DFT results

LAK predicts that the (11-20) face of potassium bismuth sulfide (KBiS<sub>2</sub>) (R-3m) (10.2 Å film) (remark: doubtful: it includes the strain energy of another functional's geometry) has a surface energy per unit area of 0.50 J/m^2. DFT-r2SCAN gives the (010) face of Ga<sub>3</sub>AlAs<sub>2</sub>P<sub>2</sub> (Cm) (5.9 Å film) a surface energy per unit area of 0.89 J/m^2. DFT (LDA) predicts that the (11-20) face of Y<sub>3</sub>C<sub>2</sub>Br (P-3m1) (7.2 Å film) has a surface energy per unit area of 1.61 J/m^2. DFT-PBEsol gives the (010) face of Ta<sub>2</sub>WMo<sub>2</sub> intermetallic (Fmmm) (6.9 Å film) a surface energy per unit area of 3.07 J/m^2. DFT-r2SCAN predicts that the (0001) face of MoRu<sub>3</sub> intermetallic (P6<sub>3</sub>/mmc) (12.9 Å film) has a surface energy per unit area of 2.54 J/m^2. AM05 gives the (10-10) face of titanium molybdenum nitride (TiMoN<sub>2</sub>) (P-3m1) (9.8 Å film) (remark: doubtful: it includes the strain energy of another functional's geometry) a surface energy per unit area of 2.11 J/m^2. DFT (LDA) gives the (11-20) face of Cd<sub>2</sub>ZnSTe<sub>2</sub> (P3m1) (8.6 Å film) (remark: doubtful: it includes the strain energy of another functional's geometry) a surface energy per unit area of 0.36 J/m^2. DFT-PBE predicts that the (0001) face of t-Te (13.9 Å film) (remark: doubtful: it includes the strain energy of another functional's geometry) has a surface energy per unit area of 0.56 J/m^2. DFT-PBEsol gives the (110) surface of rutile MgF2 (P42/mnm) (6.5 Å film) a surface energy per unit area of 0.63 J/m^2. BLYP+D3(BJ) predicts that the (110) face of rock-salt BaS (Fm-3m) (13.7 Å film) (remark: doubtful: it includes the strain energy of another functional's geometry) has a surface energy per unit area of 1.04 J/m^2. PBEsol+SOC predicts that the (0001) face of WSn<sub>2</sub> intermetallic (P6<sub>2</sub>22) (7.5 Å film) (remark: doubtful: it includes the strain energy of another functional's geometry) has a surface energy per unit area of 1.14 J/m^2. SevenNet-l3i5 (machine-learned potential) gives the (11-20) face of ZrTi<sub>2</sub> intermetallic (P-6m2) (4.7 Å film) a surface energy per unit area of 1.13 J/m^2. PET-OMat-S (machine-learned potential) predicts that the (110) surface of CoTi (Pm-3m) (12.5 Å film) has a surface energy per unit area of 1.71 J/m^2. DFT-r2SCAN gives the (11-20) face of titanium tantalum niobium carbide (TiTaNbC<sub>3</sub>) (P3m1) (4.6 Å film) a surface energy per unit area of 3.71 J/m^2. rigid-ion Morse (force field) predicts that the (100) face of magnesium zinc oxide (Mg<sub>3</sub>Zn<sub>2</sub>O<sub>5</sub>) (C2/m) (17.5 Å film) has a surface energy per unit area of 2.77 J/m^2. DFT-PBEsol gives the (110) surface of PtNi2 (I4/mmm) (3.7 Å film) a surface energy per unit area of 2.43 J/m^2. PET-OMat-S (machine-learned potential) predicts that the (100) surface of MgZn4SeTe4 (Imm2) (4.4 Å film) has a surface energy per unit area of 0.20 J/m^2. DFT-PBEsol predicts that the (11-20) face of NiCu<sub>2</sub>Al intermetallic (R-3m) (5.2 Å film) has a surface energy per unit area of 1.68 J/m^2. SevenNet-l3i5 (machine-learned potential) gives the (0001) face of manganese germanide (Mn<sub>3</sub>Ge) (P6<sub>3</sub>/mmc) (8.2 Å film) a surface energy per unit area of 1.77 J/m^2. DFT (LDA) gives the (11-20) face of δ-WN (P-6m2) (7.1 Å film) (remark: doubtful: it includes the strain energy of another functional's geometry) a surface energy per unit area of 2.53 J/m^2. DFT-PBE gives the (010) face of hafnium titanium silicide (HfTiSi<sub>2</sub>) (P2<sub>1</sub>/m) (5.6 Å film) a surface energy per unit area of 1.82 J/m^2. DFT-PBEsol gives the (010) face of LaAu intermetallic (Cmcm) (11.4 Å film) a surface energy per unit area of 0.81 J/m^2. DFT-PBEsol predicts that the (11-20) face of gallium aluminum nitride (Ga<sub>2</sub>AlN<sub>3</sub>) (P3m1) (6.3 Å film) has a surface energy per unit area of 2.07 J/m^2. PET-OMat-S (machine-learned potential) gives the (11-20) face of PdCoO<sub>2</sub> delafossite (5.6 Å film) a surface energy per unit area of 1.28 J/m^2.